DFT results

Compound, Space group, Case, Functional, Remark, ¹¹⁵In nuclear quadrupole coupling constant [MHz]
bixbyite In2O3, Ia-3, "N on O's site next to Sn on In's site, charge +1, spin 1/2, on the In site with 6 O at a mean 2.18 Å, about C1 symmetry, nucleus: In with 5 O at 2.13 to 2.33 Å and 1 N at 2.22 Å, 2.22 Å from the atom with the most spin", r2SCAN on HSE06 geometries, "the sign means little, as η is near 1", -74.5